First-principles data

NbMoSe4 in P-6m2, neutral Se vacancy (next to 3 Mo), 24-atom cell, from the pure elements; rev-vdW-DF2; formation energy E$_{f}$: 3.3 eV
zincospiroffite (Zn$_{2}$Te$_{3}$O$_{8}$), (001) surface plane, d$_{slab}$ = 11.5 Å; PBE (remark: doubtful: it includes the strain energy of another functional's geometry); surface energy σ: 0.3 J/m2
wurtzite aluminum arsenide in P6$_{3}$mc, hexagonal; PET-OMat-S (machine-learned potential); ΔE$_{f}$: -0.5 eV/atom; vs experiment: AlAs (F-43m): formation enthalpy = -27.8 kcal/mol (298 K)
Ge3 Si2 Sn1 in I$\bar{4}$m2, tetragonal; PET-OMAD-S (machine-learned potential); volume: 23 Å3/atom
GaB2AsSb2 in Cm, neutral Ga-on-B antisite, 30-atom cell; PBEsol; avg. 1NN radial relaxation around the defect (+ outward, − inward): 0.245 Å; maximum change in position of a host atom: 0.300 Å
Mo2S3Te in P21/m, sheet, 2 layers; LDA; CBM depth below vacuum: 4.9 eV
matlockite-type BaFCl in P4/nmm, tetragonal; PBEsol; unit cell dimension a: 4.359 Å; c: 7.188 Å; calculated density: 4.663 g/cm³; mean nearest-neighbour distance: 2.815 Å; average distance from Cl to its 18 nearest neighbors: 3.666 Å; vs experiment: a = 4.39, c = 7.23 Å (E0_1 type), density = 4.51 g/cm³ (tetragonal, 291 K)
Al8 C3 Si3 in P1, triclinic, Si$_{\mathrm{i}}^{×}$, relative to the pure elements, supercell of 28 atoms; rev-vdW-DF2 (remark: doubtful: it includes the strain energy of another functional's geometry); formation energy E$_{f}$: 0.8 eV
C2 Ga1 V1 in P3m1, trigonal; SevenNet-l3i5 (machine-learned potential); volume: 12 Å3/atom
cubic indium arsenide in F$\bar{4}$3m, cubic, V$_{\mathrm{As}}^{×}$, 32-site supercell; PBEsol; avg. 1NN radial relaxation around the defect (+ outward, − inward): -0.311 Å; maximum change in position of a host atom: 0.311 Å
Ag1 Cl2 Li1(10$\bar{1}$0) in R$\bar{3}$m, rhombohedral, d$_{slab}$ = 6.5 Å; PBEsol; mean nearest-neighbour distance: 2.371 Å; height difference between the highest and lowest nuclei in the film: 6.215 Å; closest atom–atom distance: 2.237 Å
Pt2 S7 Se1 Sn2 in P3m1, trigonal, S$_{\mathrm{i}}^{×}$, relative to the pure elements, supercell of 36 atoms; PBEsol (remark: doubtful: it includes the strain energy of another functional's geometry); formation energy E$_{f}$: 1.0 eV
chalcopyrite-type zinc tin antimonide(110), d$_{slab}$ = 8.8 Å; AM05; CBM depth below vacuum: 4.3 eV
Mo1 S1 Te1 in P3m1, trigonal, 2D sheet, N = 4 layers; r²SCAN+rVV10 (remark: doubtful); WF: 5.1 eV
C3 Nb1 V2 in Immm, orthorhombic; PBEsol; average distance from V to its 6 nearest neighbors: 2.104 Å
Al1 B1 N2, 2D sheet; HSE06; calculated maximum gap around the Fermi energy: 4.586 eV; calculated energy separation between the highest filled and lowest empty states: 4.586 eV